DFT results

Crystal & Case & Method & Remark & ΔE_rxn (species adsorbed separately) [eV] \\
\hline
reaction Mo(PhEt)* + O* → Mo* + cyclo[C(CH2CH3)CHCH(O)CHCHCH]* on Mo(111) & PhEt: ethylbenzene & rev-vdW-DF2 & this method puts whole depositions too far uphill & 1.66 \\
H-transfer step from adsorbed CH2CHCHCH2 to the Ru(10-15) surface, CH2CHCHCH2* → CH2CHCCH2* + H* & - & r²SCAN+rVV10//rev-vdW-DF2 & not checked against measurements & 0.21 \\